Simulation summary

1. amorphous In-Ga-Zn-O (In:Ga:Zn = 1:3:6), Zn atom (neighbours O at 1.89, 1.96, 1.97 and 2.10 Å; nearest metal Zn at 2.88 Å), sample 8, generated by quenching, no defect introduced: DFT-r2SCAN (remark: not checked against measurements; a learned potential made the glass) initial-state Zn 1s binding-energy shift (relative to its element's mean in the defect-free film) -0.53 eV
2. gas-phase adduct of Mo(C6H6)(CO)2 with H2O preceding oxidative addition to form MoH(C6H6)(OH)(CO)2, calculated as a singlet: ωB97M-V//ωB97X-D3(BJ) (remark: not checked against measurements) enthalpy at 298 K relative to the separated reactants -73.8 kJ/mol
3. Re atom occupying an Mo site in amorphous Mo2C, site-averaged: PBEsol on r²SCAN geometries (remark: not checked against measurements; a learned potential made the glass; sites were chosen for an easy hop of the host's atom) binding energy to a neighbouring Mo vacancy (positive if they attract) 0.03 eV, barrier to hop into a neighbouring Mo vacancy 1.14 eV, activation energy of the vacancy hop relative to Mo's own (barrier difference less binding) 0.31 eV
4. freestanding (001)-oriented ZrO2 thin film 6 cation layers thick, cut from the ferroelectric orthorhombic Pca2_1 phase, polar c axis, 1 × 2 in-plane cell, 2 OH⁻/H⁺ pairs (OH⁻ added to the positive face, H⁺ to the negative face), Al_Zr and F_O co-doping at 1 and 1 per 53 Å² cell, dopants at the positive face in its outermost cation layer: r²SCAN+rVV10 (remark: not checked against measurements) shortest distance from Al to F 1.85 Å, mean change in the bond vectors far from the dopants 0.01 Å